Computed values

Ti$_{4}$NbAl intermetallic (space group Cmcm); DFT-r2SCAN; avg. Bader vol. (Ti): 14.4 Å³; avg. Bader vol. (Nb): 25.3 Å³; avg. Bader vol. (Al): 19.0 Å³